According to HSE06, IrInSe3 [R-3, #148] has a calculated band gap of 0.8 eV.
At the r2SCAN level, Ba4LaZr3O12 [Im-3m] shows a calculated band gap of 0.0 eV.
According to HSE06, Cd3NaCs4F12 [Im-3m, #229] has a calculated band gap of 0.0 eV.
At the HSE06 level, Ag5Br5F2 [C2/m, #12] shows a calculated band gap of 0.0 eV.
According to r2SCAN, Al7Ag5Sr [Imm2, #44] has a calculated band gap of 0.0 eV.
At the r2SCAN level, Ca4NH5 [Immm, #71] shows a calculated band gap of 1.8 eV.
According to HSE06, C9H11ClCu2O10 [Cmcm, #63] has a calculated band gap of 4.0 eV.
According to r2SCAN+rVV10, Be2PbCs2Se4 [C2/m, #12] has a calculated band gap of 1.4 eV.